With MACE-MPA-0 (machine-learned potential), we obtain for PbGe$_{3}$Si$_{2}$N$_{8}$ [Pm, No. 6] a formation enthalpy of -0.19 eV/atom.
Calculations on TiV2Si2C5 [R3m] with GGA-PBE yield a ρ of 3.871 g/cc, an average nearest-neighbour interatomic distance of 1.927 Å, an a of 3.167 Å, a lattice parameter c of 39.41 Å and an avg. NN distance at the V site (4 neighbors) of 1.955 Å.
Calculations on In$_{3}$O$_{4}$Br [P4/mmm, No. 123] with GGA-PBEsol yield an a of 3.840 Å, a lattice parameter c of 8.529 Å, a ρ of 6.450 g/cc, an average nearest-neighbour interatomic distance of 2.286 Å, a shortest center-to-vertex distance in the Br coordination polyhedron of 3.460 Å and a distance from bromine to the furthest atom in its first coordination sphere of 4.264 Å.
With SevenNet-l3i5 (machine-learned potential), we obtain for Li$_{2}$FeNi$_{3}$O$_{8}$ [R-3m, No. 166] ((0001) biaxial strain, ε = +2.25%) a volume of 10.2 Å³/atom.
With PBE+U, we obtain for V$_{2}$S$_{2}$O$_{11}$ [C2/c, No. 15] a formation enthalpy of -2.00 eV/atom.
With SevenNet-0 (machine-learned potential), we obtain for HfTi$_{6}$N$_{7}$ [C2/m, No. 12] (uniaxial strain ε = -0.8% along [001]) a volume of 9.9 Å³/atom.
Calculations on Ir4C [Pm-3m] with r²SCAN yield an electronic DOS g(E$_{F}$) of 1.177 states/eV per atom.
Calculations on Sr$_{2}$MgOsO$_{6}$ [Fm-3m, No. 225] with MACE-MPA-0 (machine-learned potential) yield a G$_{H}$ of 69.31 GPa, an isotropic Young's modulus in the Voigt–Reuss–Hill (VRH) scheme of 175.0 GPa, an elastic constant C$_{11}$ of 214.9 GPa, an elastic constant C$_{12}$ of 76.43 GPa and an elastic constant C$_{44}$ of 69.34 GPa.